{"compound": "C12H16O2", "space_group": "#14", "method": "r2SCAN+rVV10 shifted to the HSE06 gap", "onset of direct absorption at 1 per μm [eV]": 5.20, "computed onset above band gap [eV]": 0.13, "onset of direct absorption at 10 per μm [eV]": 6.71, "direct absorption at 589 nm [per μm]": 0.00, "efficiency of an ideal solar cell 0.5 μm thick by direct absorption [%]": 0.0}
{"compound": "TiAlSb", "space_group": "#139", "method": "r2SCAN", "formation energy [eV per atom]": -0.4}
{"compound": "Ba2RhPt3Sn4", "space_group": "#115", "method": "r2SCAN", "plasma frequency [eV]": 4.03, "rms Fermi velocity [×10⁵ m/s]": 5.43, "resistivity times mean free path [×10⁻¹⁶ Ω m²]": 17.1, "lowest plasma frequency [eV]": 2.49, "highest plasma frequency [eV]": 4.61, "resistivity times mean free path along best axis [×10⁻¹⁶ Ω m²]": 12.9}
{"compound": "Ba2Ga5Ge3", "space_group": "Ibam", "method": "r2SCAN", "electrons per atom (filled shells, Ba 5p)": 5.9, "band centre from the Fermi level (filled shells, Ba 5p) [eV]": -14.11, "electrons per atom (filled shells, Ga 4s)": 1.2, "band centre from the Fermi level (filled shells, Ga 4s) [eV]": -6.38, "electrons per atom (filled shells, Ga 4p)": 2.2, "band centre from the Fermi level (filled shells, Ga 4p) [eV]": -3.83}
{"compound": "ScMgRhGa", "space_group": "#216", "method": "r2SCAN", "interband ε2 (0.5 eV)": 50, "interband ε2 (0.75 eV)": 65, "interband ε2 (1 eV)": 27, "interband ε2 (1.25 eV)": 13, "interband ε2 (1.5 eV)": 7.6, "interband ε2 (2 eV)": 5.6}
{"compound": "KNaHgS2", "space_group": "#67", "method": "r2SCAN+rVV10", "hole mass (along b) [m_e]": 0.88, "hole mass (along c) [m_e]": 2.7, "hole mass (along a) [m_e]": 6.1}
{"compound": "NiSeS", "space_group": "#156", "method": "r2SCAN+rVV10", "reflectance (450 nm) [%]": 62, "reflectance (550 nm) [%]": 62, "reflectance (633 nm) [%]": 61, "reflectance (650 nm) [%]": 60}
{"compound": "Rb3Cr(OH)6", "space_group": "R-3c", "method": "r2SCAN+U", "shear modulus [GPa]": 14.2, "Young's modulus [GPa]": 36.5, "Poisson ratio": 0.29, "density [g/cm³]": 3.36, "hydrostatic bulk modulus [GPa]": 27.3, "universal anisotropy index": 0.40}
{"compound": "Sr3AsN", "space_group": "#62", "method": "r2SCAN+rVV10", "quadrupole coupling size (N) [MHz]": 0.221, "highest NQR line (N) [MHz]": 0.209}
{"compound": "Na2PbF4", "space_group": "Fd-3m", "method": "r2SCAN", "field gradient Vzz (F) [×10²¹ V/m²]": 2.68, "field gradient's asymmetry (F)": 0.00}
{"compound": "Ru2NbSn", "space_group": "#139", "method": "r2SCAN", "mean interband ε2 from 800 to 2500 nm": 9.9}
{"compound": "Cu2MnInSe4", "space_group": "#121", "method": "HSE06", "computed band gap [eV]": 0.0}
{"compound": "CaLaIn2", "space_group": "P4/mmm", "method": "r2SCAN", "absorption of a small sphere in water (400 to 700 nm) [μm²/μm³]": 18, "absorption of a small sphere in water (700 to 1350 nm) [μm²/μm³]": 4.7}
{"compound": "TiIr6Zn5", "space_group": "#65", "method": "r2SCAN", "mean Bader basin volume (Ti) [Å³]": 8.2, "mean Bader basin volume (Ir) [Å³]": 18.0, "mean Bader basin volume (Zn) [Å³]": 9.6}
{"compound": "Ba2Cu2Cm2Ti2O11", "space_group": "P4/mmm", "method": "r2SCAN shifted to the HSE06 gap", "refractive index at long wavelengths": 2.29, "electronic permittivity": 5.26, "refractive index at 589 nm": 2.43, "birefringence at long wavelengths": 0.217, "birefringence at 589 nm": 0.337, "onset of direct absorption at 1 per μm [eV]": 2.71}
{"compound": "TlNiCo3O8", "space_group": "#12", "method": "HSE06", "sizes of the largest moments within atomic spheres (Co) [μB]": 0.98, "sizes of the largest moments within atomic spheres (Ni) [μB]": 0.95}